Ir substituting for Cu in 2H-ScCuO2 (P63/mmc) (1 in 8) was studied in hybrid DFT (HSE06), where its calculated HOMO-LUMO energy gap ΔEHL equals 1.530 eV and its total magnetization of the cell equals 2 μ_B.
Within HSE12s, Au substituting for Ge in Ti5Ge3 (P63/mcm) (1 in 12) is found to have a density of states N(E) averaged over approximately EF ± 0.4 eV of 0.464 states/eV per atom.
Within SOGGA, a (110)-oriented slab of MnCoPtGa (around 8 angstroms thick, outermost cobalt swapped out for iridium) is found to have a workfunction of 4.90 eV.
Neutral interstitial lithium (Liᵢ) in ZrSnPt₂S₈ (#156) (calculated in a cell of 36 atoms) was studied in rev-vdW-DF2 (remark: doubtful), where its total magnetization of the cell equals 0.236 μ_B and its maximum atom-resolved spin moment equals 0.033 μ_B.
SrCa₃Pt (#221) was studied in hybrid DFT (HSE06), where its density of states N(E) averaged over approximately EF ± 0.4 eV equals 0.561 states/eV per atom.
Within SCAN+rVV10, Pb substituting for B (4-fold site) in MgB4 (Pnma) (1 in 32) is found to have a calculated HOMO-LUMO energy gap ΔEHL of 0.000 eV.
Within PET-MAD-S 1.6 (machine-learned potential), Pb substituting for Al in Sr2PdZnAl6 (R-3) (1 in 24) is found to have a substitution energy E_sub of 0.58 eV.
Ca2ZnO3 (Immm) was studied in DFT-PBEsol, where its formation energy per atom equals -2.45 eV/atom.
Within WC, the (11-20) surface of ScZrN2 (R-3m) (9.6 Å film) is found to have a calculated electronic band gap of 0.00 eV.
Within hybrid DFT (HSE06), neutral antisite tellurium on the lead sublattice (Te_Pb) (next to 5 Se and 1 Te) in Pb₅CdSe₃Te₃ (#1) (calculated in a cell of 24 atoms) is found to have a calculated largest spacing between adjacent energy levels near the Fermi level of 0.932 eV and a calculated HOMO-LUMO energy gap ΔEHL of 0.932 eV.
Within MACE-MPA-0 (machine-learned potential), MnGa12 (Im-3) is found to have an incompressibility of 51 GPa.
Within hybrid DFT (HSE06), the (100) surface of Bi₂S₂Se (#71) (12.2 Å thick layer) is found to have an average nearest-neighbour interatomic distance of 2.571 angstrom, a film thickness t from the outermost nuclear positions of 10.75 angstrom and a minimum atomic pair distance r_min of 2.495 angstrom.
Within WC, the (110) surface of PtCu2Al (F-43m) (6.3 Å film) (remark: doubtful) is found to have a density of states N(E) averaged over approximately EF ± 0.2 eV of 0.432 states/eV per atom.
A neutral missing fluorine atom (v_F) (site 6 of 6) in CsSnGaF₆ (#1) (27-atom supercell, referenced to the pure elements) was studied in DFT-PBEsol, where its formation enthalpy equals 5.16 eV.
Within DFT-PBEsol, a zirconium dopant on a hafnium site (Zr_Hf) (14-fold site) in Hf₄O (#221) (substituted fraction x = 1/32) is found to have a density of states N(E) averaged over approximately EF ± 0.4 eV of 0.740 states/eV per atom.
Neutral antisite sulfur on the phosphorus sublattice (S_P) in a sheet of AuPS₂ (calculated in a cell of 32 atoms) was studied in DFT-PBEsol (remark: doubtful: the moment doesn't fit the electron count, so bands are partly filled on this k-mesh), where its total magnetization of the cell equals 0.776 μ_B and its maximum atom-resolved spin moment equals 0.082 μ_B.